| compound | space group | system | method | remark | substitution energy [eV] |
|---|---|---|---|---|---|
| MgB₄ (magnesium boride) | Pnma, no. 62 | Be at the Mg position, 1 out of 8 | TPSS | doubtful: it includes the strain energy of another functional's geometry | 1.60 |
| Rh1 S3 Sb1 | - | Sn at the Rh position in a sheet, 1 out of 8 | PET-OMat-S (machine-learned potential) | - | 0.37 |
| Cu2 S4 Si1 Zn1 | Pmn2₁, no. 31 | C at the Si position, 1 out of 4 | HSE06 | - | 4.37 |
| In2SeS | P3m1 | Te substituting for Se (site 2 of 3), 1 in 9 | SCAN+rVV10 | doubtful: it includes the strain energy of another functional's geometry | 0.65 |
| Pt₃Al intermetallic | P4/mbm, no. 127 | Ca at the Pt position (site 3 of 3), 1 out of 24 | LDA | doubtful: it includes the strain energy of another functional's geometry | -0.23 |
| Sn3Ge4Se2Te5 | Cm | Ga substituting for Sn (site 2 of 3), 1 in 9 | rMS-RPBEl | doubtful: it includes the strain energy of another functional's geometry | 0.18 |
| As1 Bi1 Sc4 Se2 | P2/m, no. 10 | P at the Se position (site 2 of 2), 1 out of 8 | PET-MAD-S 1.6 (machine-learned potential) | - | -0.08 |
| Ni₂GaO₄ (nickel gallium oxide) | I4₁/amd, no. 141 | Pt at the Ni position, 1 out of 8 | AM05 | doubtful: it includes the strain energy of another functional's geometry | 1.21 |
| Ga2 Ge1 O4 | Ama2, no. 40 | Al at the Ga position, 1 out of 12 | r²SCAN | - | -3.00 |
| As5 Ga2 In6 Sb3 | Cm, no. 8 | Sn at the Sb position (site 2 of 3), 1 out of 6 | r²SCAN+SOC | doubtful: it includes the strain energy of another functional's geometry | 0.89 |
| Mo1 S7 Se1 W3 | Pm, no. 6 | Br at the S position (site 6 of 7), 1 out of 28 | r²SCAN+rVV10 | - | 2.07 |
| Al4 As3 Sb1 | Cm, no. 8 | Ga at the Al position (site 3 of 6), 1 out of 24 | r²SCAN | - | 0.40 |
| Y2Ni4Ge3Si | P-4m2 | Pt substituting for Ni (site 2 of 3), 1 in 16 | PBEsol | - | -0.52 |
| BaAuZn₂Ge (barium gold zinc germanide) | I4mm, no. 107 | Ag at the Au position, 1 out of 5 | PBEsol | - | 0.77 |
| ZnGaNO | Pca21 | P substituting for N, 1 in 8 | r²SCAN | - | 1.68 |
| TiPdSi (titanium palladium silicide) | Pnma, no. 62 | In at the Si position, 1 out of 8 | r²SCAN | - | 2.14 |
| TiTa₃Co₈ intermetallic | P-4m2, no. 115 | Sc at the Ta position (next to 12 Co and 4 Ta), 1 out of 6 | r²SCAN | - | -0.27 |
| LuVO₄ (lutetium vanadium oxide) | C2/c, no. 15 | Bi at the vanadium position, 1 out of 4 | PBEsol | doubtful: it relaxed to a cell whose proportions differ from the given one's by over 8% | 6.39 |
| La4Ag3Zn | P4/mmm | Au substituting for Zn, 1 in 4 | mBEEF | doubtful: it includes the strain energy of another functional's geometry | -1.17 |
| tetragonal scheelite BiVO₄ | - | Cd at the vanadium position, 1 out of 4 | LDA | doubtful: it includes the strain energy of another functional's geometry | 9.29 |
| Pd₃NiSe₆ (palladium nickel selenide) | R3, no. 146 | S at the Se position (site 1 of 2), 1 out of 24 | r²SCAN | - | 0.05 |
| Y₂Pt₄Ga₃Si (yttrium platinum gallium silicide) | P-4m2, no. 115 | Pb at the Si position, 1 out of 4 | optB86b-vdW | doubtful: it includes the strain energy of another functional's geometry | 1.78 |
| L12 PtCu₃ | - | Bi at the Pt position, 1 out of 8 | r²SCAN+SOC | doubtful: it includes the strain energy of another functional's geometry | 1.82 |
| Ni4AgCu4Sn3 | Cm | Bi substituting for Sn (next to 2 Ag, 6 Cu and 4 Ni), 1 in 9 | HSE06 | - | 0.88 |
| L12 Pt₃Sn | Pm-3m, no. 221 | Mo at the Sn position, 1 out of 8 | optB88-vdW | doubtful: it includes the strain energy of another functional's geometry | 0.94 |
| Li₂AgInCl₆ (lithium silver indium chloride) | R3, no. 146 | Pb at the In position, 1 out of 4 | MACE-MPA-0 (machine-learned potential) | - | 0.47 |
| Föppl-structure LiO | - | K at the Li position (site 2 of 2), 1 out of 16 | MACE-MPA-0+D3(BJ) (machine-learned potential) | - | 3.63 |
| Pt₂Pd₃ intermetallic | I4/mmm, no. 139 | Au at the Pd position (next to 8 Pd and 4 Pt), 1 out of 15 | r²SCAN | - | -0.02 |
| Rh₂NiAl intermetallic | Fm-3m, no. 225 | Au at the Ni position, 1 out of 8 | BEEF-vdW | doubtful: it includes the strain energy of another functional's geometry | 0.85 |
| gamma-InSe | R3m, no. 160 | Sr at the In position (site 1 of 2), 1 out of 14 | r²SCAN+D3(BJ) | doubtful: it includes the strain energy of another functional's geometry | -1.46 |
| cubic perovskite BaMoO₃ | Pm-3m, no. 221 | Mn at the Mo position, 1 out of 8 | r²SCAN | doubtful | -0.77 |
| Fe₆CoGe (iron cobalt germanide) | R-3m, no. 166 | Al at the Fe position (next to 3 Co, 10 Fe and 1 Ge), 1 out of 24 | optB86b-vdW | doubtful: it includes the strain energy of another functional's geometry | -0.73 |